Computed values

crystal  space group  system  functional  remark  result
Hf0.5Zr0.5O2 in the tetragonal P42/nmc phase with 3.12% anion-site N substitution and compensating vacancies on 1.56% of the O sites  -  zero stress, one Hf16Zr16O61N2 special quasirandom structure (SQS)  LDA  not checked against measurements  mean optical permittivity 5.52
brookite-phase TiO2 with 2 lutetium substituted for titanium and 1 oxygen vacancy for every 16 formula units  -  lowest-energy configuration found, zero stress  HSE06 on r2SCAN+rVV10 geometries  the same calculation in r2SCAN+rVV10 missed its lab check; the rutile cell can't hold a distortion that may lower it; these methods wrongly put other TiO2 phases below rutile; the brookite cell's phonons weren't tested  energy relative to the rutile phase -48.3 meV per formula unit
the aqueous cleavage of the Ge-Sn bond of GeF3-SnH3 (a cluster model of GeSn) by HF  -  3 further explicit waters, etchant at 1 mol/L, an alternative to the lowest path found, associative path  PBE0-D3(BJ)/SMD//B3LYP-D4  this method missed its lab check; rough, as a constrained structure stands in for a saddle  Gibbs energy barrier at 25 °C (largest rise from the reactants or any minimum reached first) 185.8 kJ/mol
Al impurity at the fcc Cu Σ9[1-10](111)/(-1-15) asymmetric tilt grain boundary  -  Cu-site substitution, d = 3.4 Å from the GB plane, GB area per solute 1.00 nm²  r²SCAN  this method missed its lab check  segregation energy from a substitutional site in bulk Cu (negative if bound) -0.02 eV
a free-standing (111) film of 5 cation layers cut from monoclinic (P21/c) HfO2  -  with 1 HF taken up on each face per 49 Å² cell  r2SCAN+rVV10  not checked against measurements  change from the bulk in the spacing between cation layers 1 and 2 (counted from the surface, mean of both faces) 0.2 %; change from the bulk in the spacing between cation layers 2 and 3 (counted from the surface, mean of both faces) 0.3 %
surface reaction Ti(NH3)Cl2(ads) → Ti(HCl)(NH2)Cl(ads) on TiN(100) with N/Ti termination  -  -  optB88-vdW//rev-vdW-DF2  this method puts whole depositions too far uphill  reaction energy (each species adsorbed separately) 1.56 eV
a-Si3N4 with an areal density of 4.3 per nm² for NH2 and 4.3 per nm² for NH  -  reaction [C5H7O2]* + Mo(cht)(CO)3 → [C5H7O2]Mo(cht)(CO)2* + CO (Mo(cht)(CO)3 = tricarbonyl(cycloheptatriene)molybdenum) at a full inhibitor layer of acetylacetone (enol) (bound by Hacac + NH2* → C5H7O2* + NH3; 3.4 per nm²), less one molecule per cell,, lateral cell area 1.16 nm², under 10 Pa of gas  transition-state theory on HSE06-D3(BJ)//r2SCAN+rVV10  not checked against measurements; an unconfirmed saddle; its edge-sharing tetrahedra may be unusually reactive; one patch of a glass that a learned potential made; the slab has a lower form; with estimated vibrations  log10 of the net rate per site in s⁻¹, ignoring competing reactions (150 °C) -11.9; log10 of the net rate per site in s⁻¹, ignoring competing reactions (250 °C) -9.8; log10 of the net rate per site in s⁻¹, ignoring competing reactions (350 °C) -8.3
beta-Ga2O3  C2/m  Sn on Ga's site next to interstitial O, in its lowest form at each charge  DD-r2SCAN  not checked against measurements  lowest principal value of the elastic dipole (positive if it expands the crystal) (charge -1, Fermi level at the valence band top) 3.6 eV; middle principal value of the elastic dipole (positive if it expands the crystal) (charge -1, Fermi level at the valence band top) 21.5 eV; highest principal value of the elastic dipole (positive if it expands the crystal) (charge -1, Fermi level at the valence band top) 24.0 eV
Hf2Si2O5N2 with an amorphous structure  -  reaction Si-N + NH3 → Si-NH2 + H-N of one molecule with one Si-N bond, one bond picked for low TS energy, r = 1.78 Å, attacked Si coordination: 2 O + 2 N, leaving N coordination: 1 Si + 3 Hf (98°, 112°, 136° to the bond)  transition-state theory on r2SCAN+rVV10  not checked against measurements; a learned potential made the glass; other bonds change too; may be several orders of magnitude too high; the search is unsure in glasses with a metal; the highest of 2 saddles; rough, as the saddle's unstable mode wasn't resolved; a higher saddle may lie on the way; no tunnelling or back reaction  log10 of the rate per bond in s⁻¹ (in equilibrium with the gas at 1 bar, 25 °C) 5.4
unimolecular decomposition of PH2I(g) to PH2(g) and I(g)  -  -  PBE0-D3(BJ)//ωB97X-D3(BJ)  not checked against measurements  bond dissociation energy at 0 K 2.17 eV
indium gallium zinc oxide (ZnInGaO4)  R3m  As_Zn defect, ordered approximant, 1e20 defects/cc, each with charge +1, excl. free-carrier scattering, directional avg.  HSE06 (partly with r2SCAN force constants) + T-matrix and Boltzmann transport  the same calculation in r2SCAN missed its lab check on dopants that give free carriers; the defect's scattering is probably a little low; the real, disordered material conducts heat much less well  lattice thermal conductivity at 200 K 25.1 W/(m K); lattice thermal conductivity at 400 K 12.7 W/(m K); lattice thermal conductivity at 600 K 8.69 W/(m K)
gas-phase dissociative electron attachment e⁻ + WO2(OH)(OtBu) → WO2(OtBu) + OH⁻  -  -  ωB97M-V//ωB97X-D3(BJ)  not checked against measurements  thermochemical threshold energy at 0 K 3.35 eV
gaseous W(NH2)  -  name: amidotungsten  ωB97X-D3(BJ)  a ground state's spin is unsure  W-N distance 1.881 Å
the gas-phase dissociative electron attachment e⁻ + WOF4(OMe2) → WOF3(OMe2) + F⁻  -  -  ωB97M-V//ωB97X-D3(BJ)  not checked against measurements  thermochemical threshold energy at 0 K 1.72 eV
α-aluminum oxide  R-3c  C_Al-H_i associate, charge +1, spin 1/2, about C1 symmetry, nucleus: O with 1 C at 1.39 Å and 3 Al at 1.95 to 2.22 Å, 1.39 Å from the atom with the most spin  HSE06  this charge is never the stable one  net p spin on the atom (in its PAW sphere) 0.044 electrons
tantalum nitride (TaN)  P-6m2  WC-type phase, compressed in the [2-1-10] direction under uniaxial stress conditions  GGA-PBEsol  past the first instability in r2SCAN  true compressive stress (at 22% compressive strain) 276.9 GPa; true compressive stress (at 22.7% compressive strain) 281.0 GPa; true compressive stress (at 23.3% compressive strain) 280.5 GPa; true compressive stress (at 24% compressive strain) 269.2 GPa
heavily molybdenum-doped β-Ga2O3 (C2/m) with dopants occupying 8.33% of the gallium sites (3.2×10²¹ atoms/cm³)  -  periodically repeated neutral dopants, site with 6 O neighbors, r2SCAN lattice constants of the pristine host, no SOC  TASK on r2SCAN geometries  not checked against measurements  band velocity relative to the undoped band's (corrected for the array's band folding, conduction band, at the level that one electron per dopant would reach) 0.84; spectral weight kept by the unfolded band (conduction band, at the level that one electron per dopant would reach) 79 %; share of the band on Mo (conduction band, at the level that one electron per dopant would reach) 11 %; share of the band on the replaced atom before doping (conduction band, at the level that one electron per dopant would reach) 4.1 %
surface reaction N(CH3)2(ads) + H2O(ads) → HN(CH3)2(ads) + OH(ads) on Mo(321)  -  -  optB88-vdW//rev-vdW-DF2  not checked against measurements  reaction energy (each species adsorbed separately) -0.55 eV
free-standing Hf0.5Zr0.5O2 slab (parent phase: polar orthorhombic Pca21, orientation: (011), cation layers: 8)  -  polar axis c, Hf and Zr in alternate planes, with 1 × (O²⁻ added on the positive face and O²⁻ taken off on the negative face) per 37 Å² cell  HSE06 on r2SCAN+rVV10 geometries  not checked against measurements; it may have no barrier to the lower form; only metastable; the k-mesh can miss a band edge  ionisation energy (polarization's positive face) 7.61 eV; ionisation energy (polarization's negative face) 6.01 eV; electron affinity (polarization's positive face) 3.03 eV; electron affinity (polarization's negative face) 1.42 eV; calculated band gap (counting any surface states) 4.59 eV
diamond cubic Si  Fd-3m  As on Si's site next to Pt on Si's site, charge 0, spin 1/2, about Cs symmetry, nucleus: Pt with 3 Si at 2.31 to 2.33 Å and 1 As at 2.43 Å, part of the defect and with the most spin  DD-PBE0 on HSE06 geometries  transition-metal guests' couplings missed their lab check; the orbital term is left out, and may be large  axial ¹⁹⁵Pt hyperfine coupling b (A∥ = a + 2b) 257 MHz
gaseous SiCl4(NHMe2)  -  -  PBE0-D3(BJ)  -  dipole moment 6.41 D; HOMO energy -8.06 eV; calculated HOMO-LUMO gap 7.27 eV; zero-point energy 273.3 kJ/mol; standard entropy at 298 K 438 J/(mol K); harmonic wavenumber of the strongest infrared band 473 cm-1
gas-phase reaction Al(C2H5)2Cl → AlH(C2H5)Cl + C2H4  -  -  transition-state theory on PBE0-D3(BJ) with Lindemann falloff  the same calculation in ωB97M-V missed its lab check on main-group rates; the saddle lies below the separated products  log10 of the rate constant in s⁻¹ (300 °C, in 100 Pa of N2) 0.5
the reaction Al(C2H5)I* → Al(C2H5)* + I* on Al-terminated Al3Ti(110)  -  -  optB88-vdW//rev-vdW-DF2  this method puts whole depositions too far uphill  reaction energy (each species adsorbed separately) 0.15 eV
SiOCH, modeled as methylated amorphous SiO2 with 2.8 Si-CH3 and 1.4 OH per nm²  -  reaction O-H* + Ru(EtCp)(NC4H4) → O-Ru(EtCp)* + pyrrole (Ru(EtCp)(NC4H4) = (ethylcyclopentadienyl)(pyrrolyl)ruthenium) at a full inhibitor layer of (dimethylamino)trimethylsilane (bound by SiMe3(NMe2) + H* → SiC3H9* + C2H7N; 0.7 per nm²), lateral cell area 1.45 nm², under 10 Pa of gas  transition-state theory on rev-vdW-DF2//r2SCAN+rVV10  not checked against measurements; from a constrained structure, not a true saddle; one patch of a glass that a learned potential made; the slab may have a lower form; the true top may be higher; with estimated vibrations  log10 of the net rate per site in s⁻¹, ignoring competing reactions (150 °C) -14.6; log10 of the net rate per site in s⁻¹, ignoring competing reactions (250 °C) -11.2; log10 of the net rate per site in s⁻¹, ignoring competing reactions (350 °C) -8.9
bare C54 TiSi2(001) surface  -  inhibitor layer of butanal (bound by butanal → C4H7O* + H*), lateral cell area: 1.57 nm²  RPBE//r2SCAN+rVV10  r2SCAN+rVV10 missed its lab check on layers' densities and losses; its electronic state is in doubt; the slab has a lower form  reaction energy per added molecule (from 0 to 0.6 per nm²) -0.49 eV; reaction energy per added molecule (from 0.6 to 1.3 per nm²) -0.70 eV
gas-phase dissociative ionization e⁻ + GeMe3 → GeMe2⁺ + CH3 + 2 e⁻  -  -  r2SCAN-D4//ωB97X-D3(BJ)  not checked against measurements  thermochemical threshold energy at 0 K 9.78 eV
gas-phase reaction InEtCl2 → InEtCl + Cl  -  -  ωB97M-V//PBE0-D3(BJ) in PySCF  not checked against measurements  bond dissociation enthalpy at 298 K 382.4 kJ/mol
polar Pca2₁ phase of HfO2 with 3.12 cat.% Mg and compensating vacancies on 1.56% of O sites  -  (111) thin film under +2% biaxial strain, one quasirandom Hf31MgO63 supercell  r2SCAN+rVV10  not checked against measurements  lattice constant a 5.274 Å; lattice constant b 5.060 Å; lattice constant c 5.083 Å
Cu2O(100) surface bearing 5.6 bridging OH groups per nm², representing the native oxide of copper  -  reaction O-H* + HfCl4 → O-HfCl3* + HCl at a full inhibitor layer of butylphosphonic acid (bound by BuPO3H2 + OH* → PC4H10O3* + H2O; 5.6 per nm²), less one molecule per cell,, lateral cell area: 1.43 nm²  rev-vdW-DF2//r2SCAN+rVV10  not checked against measurements; from a constrained structure, not a true saddle; the reference layer relaxed to a lower form; the true top may be higher  transition-state energy (relative to the separated reactants) 1.14 eV; activation barrier (from the adsorbed state) 1.58 eV; shift of the transition-state energy by the inhibitor (inhibited less uninhibited surface, each at its best site) 1.66 eV
SiC  P63mc  P on C's site at the double Shockley stacking fault (6,2) on (0001), 4H polytype, Zhdanov numbers counted towards the Si face, charge +1, relative to its cubic site in the bulk on the polar fault's lower-energy side  r2SCAN (VASP)  not checked against measurements; uncertain by about 0.01 eV from the potential step across the fault  site energy (0.9 Å from the fault's middle towards the cation face, in cubic stacking) 0.171 eV; site energy (1.6 Å from the fault's middle towards the anion face, in cubic stacking) 0.105 eV; site energy (3.5 Å from the fault's middle towards the cation face, in cubic stacking) 0.235 eV; site energy (4.1 Å from the fault's middle towards the anion face, in cubic stacking) 0.011 eV; site energy (13.5 Å from the fault's middle towards the cation face, in hexagonal stacking) 0.271 eV
Hf(NEtMe)4 adsorbed on a free monolayer of WSe2  -  non-dissociative adsorption, θ = 0.66 nm⁻²  r2SCAN+rVV10  not checked against measurements  adsorption energy (negative if bound) -0.86 eV
interstitial H near the interface of SiO2 on 4H-SiC(1-100)  -  5.6 Å into the amorphous SiO2 from interface 2, bonded to 1 O at charge +1, bonded to 1 Si at charge -1  HSE06  one site in one model; a metastable level; the H stays a proton, with its electrons on the stack's own atoms; this method missed its lab check; includes rebonding  mass-weighted displacement ΔQ between the charge states (+1/0) 7.7 amu^½ Å